{"compound": "Cr1 F5", "space_group": "#57", "method": "r²SCAN+U+rVV10", "rms vibrational amplitude of chromium along a single axis at T = 0 K [Å]": 0.047, "rms vibrational amplitude of fluorine along a single axis at T = 0 K [Å]": 0.072}
{"compound": "monoclinic FePO4", "space_group": "P21/c", "system": "at 300 K", "method": "r²SCAN+U", "κph ∥ a [W/m·K]": 2.4, "b-axis lattice thermal conductivity [W/m·K]": 2.4, "lattice part of the thermal conductivity along c [W/m·K]": 2.8}
{"compound": "CoGeTeO6", "space_group": "P-31c", "method": "r²SCAN+U", "volume [Å³/atom]": 11}
{"compound": "Lu2GeO5", "space_group": "Pnma", "method": "r²SCAN", "remark": "without LO-TO splitting", "top zone-centre optical mode [1/cm]": 832}
{"compound": "P4 Sr3 Zn2", "space_group": "#12", "method": "HSE06 + SOC", "Seebeck coefficient along the most conductive principal axis at room temperature without doping [uV/K]": 192, "Seebeck coefficient along the most conductive principal axis at 600 K without doping [uV/K]": 136, "Seebeck coefficient along the most conductive principal axis at 900 K without doping [uV/K]": 110, "Seebeck coeff. (intrinsic, 2nd most conductive direction, 300 K) [uV/K]": -170, "Seebeck coeff. (intrinsic, 2nd most conductive direction, 600 K) [uV/K]": -129, "Seebeck coeff. (intrinsic, 2nd most conductive direction, 900 K) [uV/K]": -113}
{"compound": "KSmP2S6", "space_group": "P21", "method": "r²SCAN", "single-crystal elastic constant C44 [GPa]": 17.2, "single-crystal elastic constant C55 [GPa]": 9.9, "single-crystal elastic constant C66 [GPa]": 17.7, "single-crystal elastic constant C15 [GPa]": 0.2, "single-crystal elastic constant C25 [GPa]": 1.7, "single-crystal elastic constant C35 [GPa]": 7.0}
{"compound": "Ag3VS4", "space_group": "Pmn21", "system": "holes", "method": "r²SCAN + SOC", "remark": "The undoped crystal's own electrons and holes change the coefficient by 10 μV/K or more up to 10¹⁸ per cm³ at 600 K and up to 10¹⁹ at 900 K, and the second set's often at heavier doping and lower temperature too. Those values hang on the gap, and on giving electrons and holes the same relaxation time. r2SCAN usually makes a gap too narrow. HSE06 gives these bands a gap of 1.38 eV", "maximum PF/τ at room temperature [×10¹⁰ W/(m K² s)]": 6.1, "maximum PF/τ at 600 K [×10¹⁰ W/(m K² s)]": 13, "maximum PF/τ at 900 K [×10¹⁰ W/(m K² s)]": 20}
{"compound": "rock-salt MgO", "method": "r²SCAN", "mean vibrational wavenumber of the Mg sublattice [1/cm]": 353, "mean vibrational wavenumber of the O sublattice [1/cm]": 451}
{"compound": "Dy-211 (BaDy2CuO5)", "method": "r²SCAN", "remark": "without LO-TO splitting", "top zone-centre optical mode [1/cm]": 608}
{"compound": "Ca8 Cl1 P5", "space_group": "#82", "system": "temperature: 300 K", "method": "r²SCAN", "upper cut-off frequency enclosing 50% of the integrated spectral thermal conductivity κ(ω) [1/cm]": 59, "upper cut-off frequency enclosing 90% of the integrated spectral thermal conductivity κ(ω) [1/cm]": 219}
{"compound": "stannite-type Cu2HgSnTe4", "system": "conduction-band electrons", "method": "HSE06 + SOC", "Seebeck coefficient at 900 K and a carrier concentration of 1e+18 cm⁻³ [uV/K]": -99, "Seebeck coefficient at 900 K and a carrier concentration of 1e+19 cm⁻³ [uV/K]": -166, "Seebeck coefficient at 900 K and a carrier concentration of 1e+20 cm⁻³ [uV/K]": -124}
{"compound": "Mg2 O1 S1", "space_group": "#59", "method": "r²SCAN", "volume [Å³/atom]": 14}